Simulation summary

crystal; method; remark; result
amorphous hafnium niobium oxide (Nb/(Hf+Nb) = 0.05); r2SCAN+rVV10; a learned potential made the glass; "density 9.376 g/cm³; Young's modulus 163 GPa; mean coordination of the cations 6.58; mean bond length 2.110 Å; formation energy -3.69 eV/atom"
amorphous Hf32La29Sc28Ta11 oxide; r2SCAN+rVV10; a learned potential made the glass; "density 7.031 g/cm³; Young's modulus 127 GPa; mean coordination of the cations 6.39; mean bond length 2.222 Å; formation energy -3.70 eV/atom"
amorphous SnGaZnOx (Sn:Ga:Zn = 46:35:19); r2SCAN+rVV10; a learned potential made the glass; "density 6.074 g/cm³; Young's modulus 129 GPa; mean coordination of the cations 5.21; mean bond length 2.004 Å; formation energy -1.81 eV/atom"
Co–Hf glass (86 at.% Co and 14 at.% Hf); r²SCAN; a learned potential made the glass; "density 10.27 g/cm³; mean coordination 12.6; mean bond length 2.596 Å; formation energy -0.0258 eV/atom"
amorphous NbTiAlOx (Nb:Ti:Al = 45:31:24); r2SCAN+rVV10; a learned potential made the glass; "density 4.066 g/cm³; Young's modulus 94.4 GPa; mean coordination of the cations 5.35; mean bond length 1.924 Å; formation energy -3.04 eV/atom"
amorphous Y44Al30Hf26 oxide; r2SCAN+rVV10; a learned potential made the glass; "density 5.939 g/cm³; Young's modulus 129 GPa; mean coordination of the cations 5.86; mean bond length 2.138 Å; formation energy -3.66 eV/atom"
amorphous aluminum lanthanum oxide (Al₀.₅₉La₀.₄₁O₁.₅); r2SCAN+rVV10; a learned potential made the glass; "density 4.676 g/cm³; Young's modulus 101 GPa; mean coordination of the cations 5.40; mean bond length 2.174 Å; formation energy -3.47 eV/atom"
amorphous Zr-Hf-Sr-Al-O-N (cation ratio Zr:Hf:Sr:Al = 63:17:13:7, N/(N+O) = 0.25); r2SCAN+rVV10; a learned potential made the glass; "density 5.966 g/cm³; Young's modulus 121 GPa; mean coordination of the cations 6.03; mean bond length 2.193 Å; formation energy -3.06 eV/atom"
amorphous indium silicon oxide (Si/(In+Si) = 0.18); r2SCAN+rVV10; a learned potential made the glass; "density 6.080 g/cm³; Young's modulus 92.9 GPa; mean coordination of the cations 5.33; mean bond length 2.089 Å; formation energy -2.02 eV/atom"
Fe–Ni–P glass (65 at.% Fe, 23 at.% Ni and 12 at.% P); r²SCAN; a learned potential made the glass; "density 7.595 g/cm³; mean coordination 12.4; mean bond length 2.550 Å; formation energy -0.0600 eV/atom"
amorphous Zr-La-O-N (cation ratio Zr:La = 54:46, N/(N+O) = 0.11); r2SCAN+rVV10; a learned potential made the glass; "density 5.874 g/cm³; Young's modulus 103 GPa; mean coordination of the cations 6.39; mean bond length 2.311 Å; formation energy -3.46 eV/atom"
amorphous SiBLiOx (Si:B:Li = 67:17:16); r2SCAN+rVV10; a learned potential made the glass; "density 2.233 g/cm³; Young's modulus 60.7 GPa; mean coordination of the cations 3.79; mean bond length 1.643 Å; formation energy -2.85 eV/atom"
amorphous Si-B-Y-Al-O-N (cation ratio Si:B:Y:Al = 62:17:11:10, N/(N+O) = 0.2); r2SCAN+rVV10; a learned potential made the glass; "density 2.827 g/cm³; Young's modulus 98.3 GPa; mean coordination of the cations 4.11; mean bond length 1.760 Å; formation energy -2.59 eV/atom"
amorphous Hf55Y45 oxide; r2SCAN+rVV10; a learned potential made the glass; "density 7.702 g/cm³; Young's modulus 132 GPa; mean coordination of the cations 6.48; mean bond length 2.201 Å; formation energy -3.81 eV/atom"
amorphous AlHfLaOx (Al:Hf:La = 47:36:17); r2SCAN+rVV10; a learned potential made the glass; "density 6.204 g/cm³; Young's modulus 128 GPa; mean coordination of the cations 5.53; mean bond length 2.072 Å; formation energy -3.52 eV/atom"
amorphous Si-O-N (N/(N+O) = 0.36); a learned potential; -; "density 2.584 g/cm³; number density 77.68 atoms/nm³; mean coordination of the cations 3.997"
amorphous Zr52Sr33Si15 oxide; r2SCAN+rVV10; a learned potential made the glass; "density 4.545 g/cm³; Young's modulus 85.6 GPa; mean coordination of the cations 5.96; mean bond length 2.238 Å; formation energy -3.47 eV/atom"
amorphous InMgZnOx (In:Mg:Zn = 50:30:20); r2SCAN+rVV10; a learned potential made the glass; "density 5.696 g/cm³; Young's modulus 109 GPa; mean coordination of the cations 4.95; mean bond length 2.087 Å; formation energy -2.01 eV/atom"
amorphous As–S (42 at.% As and 58 at.% S); r2SCAN+rVV10; a learned potential made the glass; "density 3.158 g/cm³; Young's modulus 14.9 GPa; mean coordination 2.41; mean bond length 2.293 Å; formation energy -0.0661 eV/atom"
Fe–Co–Nb glass (49 at.% Fe, 40 at.% Co and 11 at.% Nb); r²SCAN; a learned potential made the glass; "density 8.299 g/cm³; mean coordination 12.8; mean bond length 2.616 Å; formation energy 0.0718 eV/atom"
Ni–W–Si glass (71 at.% Ni, 11 at.% W and 18 at.% Si); r²SCAN; a learned potential made the glass; "density 9.830 g/cm³; mean coordination 12.2; mean bond length 2.512 Å; formation energy -0.176 eV/atom"
amorphous Ta73Ga27 oxide; r2SCAN+rVV10; a learned potential made the glass; "density 7.034 g/cm³; Young's modulus 91.5 GPa; mean coordination of the cations 5.35; mean bond length 1.947 Å; formation energy -2.79 eV/atom"
Co–Fe–B–P glass (65 at.% Co, 5 at.% Fe, 24 at.% B and 6 at.% P); r²SCAN; a learned potential made the glass; "density 7.911 g/cm³; mean coordination 11.9; mean bond length 2.375 Å; formation energy -0.0559 eV/atom"
amorphous HfAlSiOx (Hf:Al:Si = 55:25:20); r2SCAN+rVV10; a learned potential made the glass; "density 6.705 g/cm³; Young's modulus 123 GPa; mean coordination of the cations 5.45; mean bond length 1.974 Å; formation energy -3.43 eV/atom"
amorphous Ge–Te–Se (21 at.% Ge, 35 at.% Te and 44 at.% Se); r2SCAN+rVV10; a learned potential made the glass; "density 4.743 g/cm³; Young's modulus 15.0 GPa; mean coordination 2.46; mean bond length 2.510 Å; formation energy -0.0719 eV/atom"
Co–Fe–Zr–P glass (44 at.% Co, 24 at.% Fe, 13 at.% Zr and 19 at.% P); r²SCAN; a learned potential made the glass; "density 7.508 g/cm³; mean coordination 12.0; mean bond length 2.608 Å; formation energy -0.299 eV/atom"
amorphous Co85B10Ga5; r²SCAN; a learned potential made the glass; "density 8.617 g/cm³; mean coordination 12.3; mean bond length 2.459 Å; formation energy 0.0683 eV/atom"
amorphous Zn-Ga-In-O (cation ratio Zn:Ga:In = 55:38:7); r2SCAN+rVV10; a learned potential made the glass; "density 5.515 g/cm³; Young's modulus 100 GPa; mean coordination of the cations 4.37; mean bond length 1.957 Å; formation energy -1.77 eV/atom"
amorphous Al42Si32La26 oxide; r2SCAN+rVV10; a learned potential made the glass; "density 3.903 g/cm³; Young's modulus 87.1 GPa; mean coordination of the cations 5.00; mean bond length 2.035 Å; formation energy -3.31 eV/atom"
amorphous Al-Si-O-N (cation ratio Al:Si = 56:44, N/(N+O) = 0.14); r2SCAN+rVV10; a learned potential made the glass; "density 2.806 g/cm³; Young's modulus 127 GPa; mean coordination of the cations 4.24; mean bond length 1.750 Å; formation energy -2.76 eV/atom"
amorphous Ge48Sb20Te32; r2SCAN+rVV10; a learned potential made the glass; "density 5.646 g/cm³; Young's modulus 39.4 GPa; mean coordination 3.21; mean bond length 2.667 Å; formation energy 0.0976 eV/atom"
amorphous Si-Y-B-O-N (cation ratio Si:Y:B = 58:28:14, N/(N+O) = 0.48); r2SCAN+rVV10; a learned potential made the glass; "density 3.511 g/cm³; Young's modulus 128 GPa; mean coordination of the cations 4.48; mean bond length 1.938 Å; formation energy -2.23 eV/atom"